Calculated properties

HSE06 predicts that a Mg-on-Zn substitution in ilmenite-type zinc metatitanate (1 in 8) has a calculated widest gap near the Fermi level of 4.885 eV and a calculated gap between filled and empty levels of 4.885 eV. Experimentally, undoped ZnTiO3 (R-3) has a band gap of 3.1 eV.